Computed values

Within PBEsol, HfTaSe4 [P2/m, #10] is found to have a near-Fermi-level density of states (DOS, window half-width ≈ 0.2 eV) of 0.341 states/eV per atom.
P substituting for S (site 2 of 6) in CdZn5S6 [P3m1] (1 in 18) was studied in r²SCAN, where its ΔE_sub equals 2.49 eV.